Computed values

The reaction O-H* + MoO2Cl2 → O-MoO2Cl* + HCl (first ligand exchange) on anatase TiO2(001) with a terminal hydroxyl coverage of 4.7 OH/nm² (surface supercell of 1.28 nm²) was studied in transition-state theory on rev-vdW-DF2//r²SCAN+rVV10 (remark: r2SCAN+rVV10 missed its lab check on barriers; a more strongly bound state lies off this path; the products lie above the transition state), where its log10 of the rate constant of crossing the barrier in s⁻¹ (from the adsorbed state, 100 °C) equals 5.3, its log10 of the rate constant of crossing the barrier in s⁻¹ (from the adsorbed state, 200 °C) equals 6.8, its log10 of the rate constant of crossing the barrier in s⁻¹ (from the adsorbed state, 300 °C) equals 7.7 and its log10 of the rate constant of crossing the barrier in s⁻¹ (from the adsorbed state, 400 °C) equals 8.4.
Within harmonic transition-state theory on rev-vdW-DF2, the reaction Ru(C2H5)* + O* → Ru(CH3CH)* + OH* on the Ru(0001) surface (remark: this method missed its lab check on barriers) is found to have a log10 of the forward rate constant in s⁻¹ (200 °C, per site at unit coverages) of -0.6, a log10 of the forward rate constant in s⁻¹ (300 °C, per site at unit coverages) of 1.7, a log10 of the forward rate constant in s⁻¹ (400 °C, per site at unit coverages) of 3.3 and a log10 of the backward rate constant in s⁻¹ (300 °C, per site at unit coverages) of 6.5.
anatase TiO2 with 1 Be for Ti and 1 O vacancy in 16 formula units (lowest arrangement found, stress-free, space group P1, the ideal anatase cell's axes a ≤ b) was studied in DFT-LDA (remark: the same calculation in PBEsol on the r2SCAN+rVV10 structure missed its lab check), where its optical permittivity along a equals 6.41, its optical permittivity along b equals 6.30 and its optical permittivity along c equals 5.84.
gaseous GaMe2(dmae)⁺ (doublet, cation of: (2-dimethylaminoethoxo)dimethylgallium) was studied in ωB97X-D3(BJ), where its zero-point energy equals 5.922 eV.
Within r²SCAN+rVV10, adsorbed NH on unpassivated Ge(100) with a p(2×2) buckled-dimer reconstruction (molecular adsorption, coverage 0.78 nm⁻²) (remark: this method missed its lab check; at best metastable, as a reacted form is lower in r2SCAN+rVV10) is found to have an adsorption energy (negative if bound) of -3.67 eV.
the gas-phase dissociative ionization e⁻ + RuCp(CO) → RuCp + CO⁺ + 2 e⁻ was studied in r²SCAN-D4//ωB97X-D3(BJ) (remark: not checked against measurements), where its thermochemical threshold energy at 0 K equals 16.63 eV.
F on O's site next to N on O's site in bixbyite In2O3 (space group Ia-3) (charge +1, spin 1/2, about C1 symmetry) was studied in PBEsol on HSE06 geometries, where its net spin on all the F atoms equals 0.01 electrons, its net spin on all the In atoms equals 0.00 electrons, its net spin on all the N atoms equals 0.76 electrons and its net spin on all the O atoms equals 0.22 electrons.
Within r²SCAN+rVV10//rev-vdW-DF2, the reaction CH2CCHCCH2* → CH2CCHCCH* + H* on Al-terminated θ-CuAl2(001) (remark: the same calculation in rev-vdW-DF2 missed its lab check) is found to have an activation barrier from the adsorbed reactant of 1.20 eV.
Within LAK ΔSCF on r²SCAN geometries, the O atom (of those within 4 Å) whose 1s level changes most at an O vacancy holding one H (charge -1; with two electrons trapped on metals) in a-InGaZnO (In:Ga:Zn = 5:1:3) (remark: not checked against measurements; a learned potential made the glass; most sites may ionize in a larger cell; most sites are probably less stable than at charge +1) is found to have a scatter (1σ) of the core-level O 1s binding-energy shift (over 6 sites) of 0.50 eV.
the gas-phase dissociative electron attachment e⁻ + BCl2(dmp) → BCl(dmp)⁻ (as loosely held pieces) + Cl (dmp: 3-dimethylaminopropyl) was studied in r²SCAN-D4//ωB97X-D3(BJ) (remark: not checked against measurements), where its thermochemical threshold energy at 0 K equals 5.48 eV.
Within ωB97M-V//ωB97X-D3(BJ), gaseous CBrI2 (name: bromodiiodomethyl radical) (remark: not checked against measurements) is found to have a vertical ionization energy of 7.69 eV, a vertical electron affinity of 1.28 eV, an adiabatic electron affinity of 2.35 eV and an anion vertical detachment energy of 3.17 eV.
Within r²SCAN+rVV10, MoO2Cl2 adsorbed on wurtzite-phase ZnO(0001) hydroxylated to a coverage of 5.6 bridge-bonded OH per nm² (supercell area of 1.08 nm²) (remark: includes a rearrangement of the surface; the polar slab has an unscreened field) is found to have a shortest distance from the molecule's Mo to the surface's O of 1.79 Å, a shortest distance from the molecule's Cl to the surface's Zn of 2.34 Å, a shortest distance from the molecule's O to the surface's Zn of 2.00 Å, an elongation of the molecule's most stretched Mo-Cl bond on adsorption of 18 % and a net Bader charge of the adsorbed molecule of -0.46 e.
a MgO(100) slab with 0.7 HBr per nm² adsorbed on its originally bare surface (cell area 1.41 nm²) was studied in r²SCAN+rVV10 (remark: from a provisional projection), where its mean H-O ICOHP (added H bonded to 1 O) equals -8.67 eV and its mean H-O bond order ICOBI (added H bonded to 1 O) equals 0.67.
Within r2SCAN meta-GGA, CaPt2Ge2 (space group P4/nmm) (remark: not checked against measurements; the lattice has imaginary phonons at 295 K in one or more functionals) is found to have a share of the Fermi surface area (open sheets) of 100 %.
An O atom (neighbours Ga at 1.88 Å (which has 4 O), Zn at 2.02 Å (4 O), Zn at 2.18 Å (6 O), In at 2.23 Å (5 O); 3.04 Å from the defect) at an O vacancy (charge +1; the missing O was bonded to 2 In and 1 Ga; nearest metals In at 2.0 Å, Ga at 2.0 Å, In at 2.7 Å, Ga at 2.9 Å and Zn at 3.3 Å) in amorphous InGaZnO4 of low density (5.53 g/cm³) was studied in HSE06 on r²SCAN geometries (remark: not checked against measurements; a learned potential made the glass; this form is never the stable one in HSE06), where its isotropic ¹⁷O hyperfine coupling equals -36.6 MHz, its principal ¹⁷O hyperfine value (smallest in size) equals -19.7 MHz, its principal ¹⁷O hyperfine value (middle in size) equals -20.0 MHz and its principal ¹⁷O hyperfine value (largest in size) equals -70.2 MHz.
The band of the bend of GeH bonded to Ge and two Si (2 modes per cell) at the reacting site before the step Si-H* + HfCl4 → Si-HfCl3* + HCl on H-saturated Si0.5Ge0.5(100)-(2×1) with one H per dimerized surface atom (simulation cell of 1.2 nm²) was studied in DFT (PBEsol) (remark: not checked against measurements; one random arrangement of the alloy; rough, from few k-points), where its infrared intensity (per cell, summed over both in-plane directions) equals 770 km/mol.
SiMe3F adsorbed on bare Co(0001) (coverage 1.19 per nm², reacted: split into SiC2H6F (on Co) and CH3 (on Co), 1 Si-C bond opened) was studied in vdW-DF2 (remark: the same calculation in r2SCAN+rVV10 missed its lab check; other products may be lower), where its reactive adsorption energy from the gas (negative if exothermic) equals 0.24 eV.
Within r²SCAN ΔSCF on HSE06 geometries, an O atom (bonded to 2 Si at 1.62 to 1.69 Å with an angle of 126°; 3.2 Å from the defect's centre; 0.9 Å into the amorphous SiO2 from the interface) at a Si dangling bond (backed by two Si and one Ge) (charge -1; 0.6 Å into the Si0.75Ge0.25 from the interface) in a stack of SiO2/Si0.75Ge0.25(110) strained to Si (remark: atoms' shifts narrowly missed their lab check; one small model of the interface) is found to have a core-level O 1s binding-energy shift (relative to the same atom without the defect) of -0.57 eV.
Within rev-vdW-DF2, the surface reaction CH3C(CH3)NH2_ads → CH3C(CH3)NH_ads + H_ads on single-crystal Rh(111) is found to have a N-H distance in the transition state (breaking bond) of 1.43 Å, a magnitude of the transition state's imaginary frequency (rigid slab) of 1156 cm-1, a net Bader charge on the adsorbate in the transition state of -0.11 e and a zero-point correction to the forward barrier of -0.20 eV.
W at the Σ5 (310)[001] symmetric tilt grain boundary in bcc Mo (one solute atom per 0.78 nm²) was studied in RPBE (remark: the same calculation in r2SCAN missed its lab check), where its segregation energy from a substitutional site in bulk Mo (negative if bound) (most stable site) equals 0.02 eV.
gaseous ReH (name: rhenium monohydride) was studied in PBE0-D3(BJ)//ωB97X-D3(BJ) (remark: not checked against measurements), where its vertical ionization energy equals 7.27 eV, its adiabatic ionization energy equals 7.27 eV, its vertical electron affinity equals 0.72 eV and its adiabatic electron affinity equals 0.80 eV.
Within rev-vdW-DF2//r²SCAN+rVV10, the reaction WF6 → WF5* + F* at a full inhibitor layer of bis(dimethylamino)dimethylsilane (bound by SiMe2(NMe2)2 + H* → SiC4H12N* + C2H7N; 2.1 per nm²) on a-SiO2 (4.1 OH/nm²) (supercell area of 1.45 nm²) (remark: not checked against measurements; an unconfirmed saddle; one patch of a glass that a learned potential made; the slab has a lower form) is found to have a transition-state energy (relative to the separated reactants) of 1.37 eV, an activation barrier (from the adsorbed state) of 1.73 eV and a shift of the transition-state energy by the inhibitor (inhibited less uninhibited surface, each at its best site) of 0.83 eV.
W at the Σ5 (210)[001] symmetric tilt grain boundary in fcc Cu (most stable site, one solute atom per 0.86 nm²) was studied in r2SCAN meta-GGA, where its shortest W-Cu distance from the solute equals 2.62 Å, its Bader charge of the W solute equals 0.62 e, its Hirshfeld magnetic moment of the W solute equals 0.00 μB and its Voronoi volume of the W solute equals 13.8 Å³.
the gas-phase dissociation Mo(iPrCp) → Mo + iPrCp was studied in ωB97M-V//ωB97X-D3(BJ) (remark: not checked against measurements), where its bond dissociation energy at 0 K equals 2.28 eV.
Within r²SCAN on r²SCAN+rVV10 geometries, a free-standing HfO2 slab (parent phase: tetragonal P42/nmc, orientation: (101), cation layers: 2) (pristine surface, indexed using lattice parameters 3.6, 3.6 and 5.2 Å) (remark: not checked against measurements) is found to have a surface energy (mean of both faces) of 1.25 J/m2, an energy relative to the bulk monoclinic (P21/c) phase of 1018.4 meV per cation, an energy of the crystal that it was cut from relative to the bulk monoclinic (P21/c) phase of 147.5 meV per cation and a magnitude of the difference between its faces' vacuum levels of 0.00 eV.
Within PW6B95-D3(BJ)//ωB97X-D3(BJ), the product complex of the gas-phase ligand exchange TaI5 + AlH3 → TaHI4 + AlH2I (singlet) (remark: not checked against measurements) is found to have an enthalpy at 298 K relative to the separated reactants of -177.9 kJ/mol.
Within transition-state theory on optB88-vdW//r²SCAN+rVV10 (no better than guessing on published processes), the initial uptake of bis(ethylcyclopentadienyl)ruthenium after the inhibitor HCOOH (100 Pa; a full layer wherever it stays) on TiN(100) (bare) vs. a-Si3N4 (NH2: 4.3 nm⁻², NH: 4.3 nm⁻²) (under 10 Pa of precursor) (remark: r2SCAN+rVV10 missed its lab check on sticking probabilities; first steps on ideal surfaces, not a film's selectivity; one patch of a glass that a learned potential made; the limits are for a further step that takes 1 s or no time; the slab has a lower form; this approach missed its lab check on selectivity; uptake on TiN(100) may be too low) is found to have a lower limit of log10 of the uptake rate on TiN(100) over that on Si3N4 (150 °C) of -38.5 and a upper limit of log10 of the uptake rate on TiN(100) over that on Si3N4 (150 °C) of -16.2.
The germanium vacancy in α-quartz GeO2 (space group P3_121) (charge -3, spin 1/2, about C1 symmetry, nucleus: Ge with 4 O at 1.73 to 1.74 Å, 4.46 Å from the atom with the most spin) was studied in PBEsol on HSE06 geometries (remark: this charge is never the stable one; another electronic state than HSE06's), where its quadrupole coupling eQVzz/h of ⁷³Ge equals 6.34 MHz and its net spin on the atom (in its Voronoi cell) equals 0.001 electrons.
Randomly distributed Ti vacancies in cubic TiC (space group Fm-3m) (concentration 24% on the titanium sublattice, 12.0 per 100 sites overall) was studied in r²SCAN on PBEsol geometries (remark: many defects may have changed form on relaxing; some light atoms bonded to each other; not fully relaxed), where its density of states at the Fermi level equals 0.26 states/(eV atom).
Within r²SCAN+rVV10//rev-vdW-DF2, the reaction Mo(cyclo[CCHCHCHCHCH])(C6H6)* → Mo(C6H6)* + cyclo[CCHCHCHCHCH]* on Si-terminated hexagonal MoSi2(10-11) (remark: this method puts whole depositions too far uphill) is found to have a reaction energy (each species adsorbed separately) of -0.74 eV.
hexagonal MgAuGa (space group P-62m) (geometry optimized at the r²SCAN level) was studied in LAK, where its mean Fermi velocity equals 10.2 ×10⁵ m/s.
An unsupported (111) film with a thickness of 0.61 nm, made of cubic CoSi2 (space group Fm-3m) (6 atomic layers, Si termination top and bottom, bulk-truncated d_12(Si–Co) = 0.77 Å, ordered Cl adatoms (8.2 nm⁻²) on the top face only) was studied in RPBE on rescaled r²SCAN geometries, where its density of states at the Fermi level (per atom of the conductor) equals 0.251 states/(eV atom).